Simulation summary

Within optB86b-vdW, GaSI (Pca21, #29) is found to have a density of 4.18 g/cm³ and an energy above competing phases of -11 meV/atom. As measured, GaSI (phase not stated) has a density of 3.74 g/cm³.
Within r²SCAN, LiCu3Si (R3m, #160) is found to have a density of 6.44 g/cm³, an energy above competing phases of 57 meV/atom, a cohesive energy of 3.71 eV/atom and a states at Fermi level of 0.23 per eV per atom.
Tl4Ni7(PO4)6 (Cm, #8) was studied in r2SCAN+U+rVV10, where its density equals 6.05 g/cm³ and its energy above competing phases equals -3 meV/atom.
Within r²SCAN, Li2SnGeS4 (I-42m, #121) is found to have a density of 3.39 g/cm³, an energy above competing phases of 37 meV/atom and a cohesive energy of 3.62 eV/atom.